DFT results

ZnSnO2 (space group P4mm)
functional: LDA
E_form: -1.37 eV per atom

HfSiO4 (space group Cmmm), on the lattice of GeSiO4
functional: HSEsol
calculated bandgap: 3.52 eV
expt.: unstrained HfSiO4 (amorphous): band gap = 6.0 eV

Ge2WCrTe6, free-standing 2D crystal, +1.2% biaxial strain in its plane
functional: PET-OMat-S (machine-learned potential)
total energy per atom referenced to zero strain: 2.291 meV per atom
mean normal membrane stress (tension positive): 0.696 N/m

Sr2NiAl6O12 (space group R-3)
functional: r2SCAN
maximum site-projected spin moment: 1.690 μB

Ge3SiO8 (space group Cc)
functional: LDA
ΔE vs. P2/m order: -1.431 meV per atom

Na3As (space group P63/mmc)
functional: PBE0
calculated min. direct gap: 1.405 eV

MgCdZnO3 (space group P-3m1), P-3m1 order with 33% unlike pairs
functional: SevenNet-l3i5 (machine-learned potential)
E_form: -1.64 eV per atom

Mn7FeNi8 (space group Fmmm)
functional: PET-OMat-S (machine-learned potential)
E_form: -0.05 eV per atom

Mg3Na2P2S (space group P4/mmm), -1.6% biaxial strain in the (001) plane
functional: PBEsol
density of electronic states g(E) within roughly 0.2 eV on either side of the Fermi level: 0.188 states/eV per atom
total energy per atom referenced to zero strain: 4.166 meV per atom
⟨σ∥⟩ (tension positive): -2.141 GPa

Pt4SSeTe6 (space group P3m1)
functional: rev-vdW-DF2
E_form: -0.03 eV per atom

B2NP (space group R3m)
functional: PET-MAD-S 1.6 (machine-learned potential)
E_form: -0.33 eV per atom

Sn2CGe (space group P-4m2)
functional: r2SCAN
average volume per atom: 21.9 Å³/atom

cubic SrTiO3, +1.5% biaxial strain in the (001) plane
functional: rigid-ion Morse (force field)
lowest q = 0 optical phonon frequency ν_opt (minus sign if imaginary): 162.0 1/cm

WVSe4 (space group P-6m2), -2.25% uniaxial strain along [1-100]
functional: PBE+D3(BJ)
magnetization M: 0.14 μB per atom

PbI2, free-standing 2D crystal
functional: PBEsol
lowest q = 0 optical phonon frequency ν_opt (minus sign if imaginary): 62.83 1/cm

ZrTiSi2 (space group Pmn21), +3% uniaxial strain along [100]
functional: PET-OMat-S (machine-learned potential)
average volume per atom: 16.6 Å³/atom